Calculated properties

| Compound | Symmetry | System | Theory | Remark | Result |
|---|---|---|---|---|---|
| CrGe4 | Im-3m, no. 229 | - | PBEsol+DMFT | - | largest local d moment surviving at long times in the paramagnet 1.446 Bohr magnetons; maximum equal-time d-shell moment 2.334 Bohr magnetons |
| WVGe2Si2 | Amm2, no. 38 | - | PBEsol+DMFT | - | largest local d moment surviving at long times in the paramagnet 0.219 Bohr magnetons; maximum equal-time d-shell moment 1.840 Bohr magnetons; effective mass enhancement 1.175 |
| SrNiAuZn2 | Cmcm, no. 63 | - | PBEsol+DMFT | - | largest local d moment surviving at long times in the paramagnet 0.048 Bohr magnetons; maximum equal-time d-shell moment 0.871 Bohr magnetons; effective mass enhancement 1.118 |
| Rb2VCl3F | Immm | +2.4% uniaxial strain along [001] | PBEsol+DMFT | not the ground state | largest local d moment surviving at long times in the paramagnet 2.970 Bohr magnetons; maximum equal-time d-shell moment 3.021 Bohr magnetons |